Simulation summary

At the DFT-PBEsol level, the band of the Si-H stretch of SiH2 bonded to N and O (2 modes per cell) at the reacting site after the step O-SiMe3* + SiH2(NEt2)2 → O-SiH2(NEt2)* + SiMe3(NEt2) (earlier: SiMe3(NMe2) binds at O-H and loses NMe2 as HNMe2) on α-cristobalite SiO$_{2}$(101) surface with 4.9 single silanol groups per nm² (lateral cell size 1.6 nm²) (remark: not checked against measurements; the product may have lower forms; rough, from few k-points) shows an IR intensity per cell summed over both in-plane directions of 180 km/mol.